compound, system, theory, remark, result
bare RuAl(110), "surface Al atom (bonded to 6 Ru and 3 Al, and to Ru of the adsorbate; 0.1 Å above the adsorbate-free surface's top heavy atom) beside intact adsorbed Ru(EtCp)2, coverage 1.00 per nm²", RPBE ΔSCF on r2SCAN+rVV10 geometries, "its lab check passed, but had no case like this; partly dissociated, with a bond stretched by over 18%; its calibration, in a metal, may not carry over; at best metastable, as a reacted form is lower", "E_B(Al 2p3/2) (E_F = 0, calibrated to one experimental line) 71.98 eV"
"fluorinated α-Al2O3(0001), with 5.1 terminal F and 5.1 bridging F per nm²", -, r2SCAN ΔSCF on r2SCAN+rVV10 geometries, "its lab check passed, but had no case like this; its calibration, in a metal, may not carry over", "interior Al 2p3/2 BE (depth ≈ 6 Å, vs. E_vac, one-point calibration to experiment) 82.73 eV"